We ran r2SCAN+rVV10 on amorphous Hf54Si39Al7 oxynitride with 50% N (remark: a learned potential made the glass) and found that its density is 7.079 g/cm^3, its tensile modulus is 151 GPa, its average cation coordination number is 5.06, its avg. bond length is 1.986 Å and its energy of formation ΔE_f is -2.36 eV per atom.

When melt-quenched amorphous Ga–As–Sb–S (11.5 at.% Ga, 24 at.% As, 22 at.% Sb and 42.5 at.% S) is calculated with a learned potential, the density is 4.226 g/cm^3, the number of atoms per unit volume is 38.32 atoms/nm³ and the mean coordination number is 2.826.

We ran r2SCAN+rVV10 on melt-quenched amorphous La0.43Ti0.38Ba0.19Ox (remark: a learned potential made the glass) and found that its density is 5.248 g/cm^3, its tensile modulus is 71.5 GPa, its average cation coordination number is 6.33, its avg. bond length is 2.383 Å and its energy of formation ΔE_f is -3.52 eV per atom.

When amorphous Ta50Si37Mo13 is calculated with r2SCAN (remark: a learned potential made the glass), the density is 11.72 g/cm^3, the mean coordination number is 12.1, the avg. bond length is 2.848 Å and the energy of formation ΔE_f is -0.254 eV per atom.

When amorphous Co64B15Fe15Y6 is calculated with r2SCAN (remark: a learned potential made the glass), the density is 7.816 g/cm^3, the mean coordination number is 12.1, the avg. bond length is 2.504 Å and the energy of formation ΔE_f is 0.00639 eV per atom.

We ran r2SCAN+rVV10 on melt-quenched amorphous Si0.65Al0.35Ox (remark: a learned potential made the glass) and found that its density is 2.412 g/cm^3, its tensile modulus is 83.6 GPa, its average cation coordination number is 4.07, its avg. bond length is 1.678 Å and its energy of formation ΔE_f is -3.00 eV per atom.

When melt-quenched amorphous InMgOx (In:Mg = 90:10) is calculated with r2SCAN+rVV10 (remark: a learned potential made the glass), the density is 6.567 g/cm^3, the tensile modulus is 111 GPa, the average cation coordination number is 5.46, the avg. bond length is 2.144 Å and the energy of formation ΔE_f is -1.87 eV per atom.

When amorphous Si86Ca14 oxynitride with 25% N is calculated with r2SCAN (remark: a learned potential made the glass), the low-frequency dielectric constant is 6.16.

We ran r2SCAN+rVV10 on melt-quenched amorphous SiZrTiOx (Si:Zr:Ti = 55:25:20) (remark: a learned potential made the glass) and found that its density is 3.289 g/cm^3, its tensile modulus is 88.2 GPa, its average cation coordination number is 4.71, its avg. bond length is 1.831 Å and its energy of formation ΔE_f is -3.17 eV per atom.

We ran r2SCAN on melt-quenched amorphous Si–Se–S (40 at.% Si, 32 at.% Se and 28 at.% S) (remark: a learned potential made the glass) and found that its low-frequency dielectric constant is 5.94.

When melt-quenched amorphous Ge–Si–Se (29 at.% Ge, 15 at.% Si and 56 at.% Se) is calculated with HSE06 (remark: a learned potential made the glass), the calculated band gap (tail states excluded) is 2.29 eV.

We ran r2SCAN+rVV10 on amorphous Ge5Te88Se7 (remark: a learned potential made the glass) and found that its density is 5.634 g/cm^3, its tensile modulus is 19.4 GPa, its mean coordination number is 2.35, its avg. bond length is 2.796 Å and its energy of formation ΔE_f is 0.0995 eV per atom.

When melt-quenched amorphous Ge–Te–Se (36 at.% Ge, 27 at.% Te and 37 at.% Se) is calculated with r2SCAN (remark: a learned potential made the glass), the low-frequency dielectric constant is 15.9.

We ran r2SCAN with HSE06's shift on amorphous Zn52Al36Ga12 oxide (remark: a learned potential made the glass) and found that its n at 633 nm is 1.837.

We ran HSE06 on amorphous Si95Mg5 oxide (remark: a learned potential made the glass) and found that its calculated bandgap energy with band tails included is 6.17 eV.

When melt-quenched amorphous indium tin gallium oxide (In0.54Sn0.25Ga0.21O1.625) is calculated with r2SCAN with HSE06's shift (remark: a learned potential made the glass), the n at 633 nm is 2.067.